DFT results

Calculations on germanium (P-6m2) (without spin polarization) with r²SCAN yield a calculated band gap of 0.0 eV.